DFT results

* SrCrReO6 (P312): hybrid DFT (HSE06) theoretical E_gap 2.4 eV
* Ag2MgSiS4 (I-42m, No. 121): r²SCANh theoretical E_gap 2.6 eV
* Mn5Al (C2/m, No. 12): DFT (r2SCAN) theoretical E_gap 0.0 eV
* Si2TeS2 (Cc): DD-RSH-CAM with spin-orbit coupling theoretical E_gap 2.6 eV